First-principles data

crystal & symmetry & method & remark & theoretical bandgap [eV] \\
\hline
H2Mn2O3 & P-3m1 & sX-LDA & not the ground state & 2.74 \\
CsRbCa2Bi2 & P4mm & HSE06 & - & 1.60 \\